HSE06 hybrid DFT run on TlAuS2 (C2/m) finished: calculated band gap = 0.10 eV
r2SCAN+D4 run on Hg3AsS4Br (P6_3mc) finished: volume = 25.3 Å³ per atom
r2SCAN+rVV10 run on Cs2Ni3Se4 (Fmmm) finished: formation energy = -0.78 eV per atom
r2SCAN+U+rVV10 run on W3Mo2Cl15 (C2/m) finished: net magnetic moment = 0.00 μB per atom
DFT (PBE) run on KMnCr2Te3 (P2_1/m) finished: net magnetic moment = 0.00 μB per atom
r2SCAN meta-GGA run on KIn(CN2)2 (C2/c) finished: volume = 14.8 Å³ per atom
r2SCAN meta-GGA run on Lu4PtGa12 (Im-3m) finished: net magnetic moment = 0.00 μB per atom
r2SCAN+rVV10 run on GdBO3 (Pnma) finished: density = 6.56 g/cm³, energy above competing phases = 32 meV/atom, cohesive energy = 7.16 eV/atom
r2SCAN meta-GGA run on CdCrO3(SO4) (P-1) finished: bulk modulus = 14 GPa
r2SCAN+U run on vanadium dioxide (VO2) (P2_1) finished: largest atomic moment = 0.96 μB, magnetisation = 0.40 T, lead of parallel spins over the best other order = 17.3 meV per magnetic atom
r2SCAN+U+rVV10 run on Co3CrI8 (Cc) finished: volume = 31.8 Å³ per atom
r2SCAN meta-GGA run on Re2RhAl2 (I4/mmm), no spin finished: density = 12.74 g/cm³, cohesive energy = 6.18 eV/atom, states at Fermi level = 0.34 per eV per atom